With r²SCAN+rVV10, we obtain for O-covered Al(100) at a coverage of 0.8 O atoms/nm², starting from the clean surface (1.27 nm² cell) (remark: a rebuilt layer, which a real surface needn't reach; from a provisional projection) a mean O-Al ICOHP for added oxygen bonded to 3 Al of -4.96 eV and a mean O-Al bond order (ICOBI) for added O bonded to 3 Al of 0.51.